Calculated properties

| formula | case | theory | remark | weight of the assigned motion in the band [%] |
|---|---|---|---|---|
| OH-terminated α-cristobalite SiO$_2$(101) with 4.9 single Si-OH groups per nm² | band of the symmetric Hf-O stretch of O bonded to C and Hf (one mode per cell) at the reacting site after the step O-Hf(OMe)3* → O-HfH(OMe)2* + H2C=O (earlier: Hf(OMe)4 monomer binds at O-H and loses OMe as MeOH), cell area 1.6 nm² | r2SCAN+rVV10 | the product may have lower forms; less sure, as it couples to atoms that were held | 72 |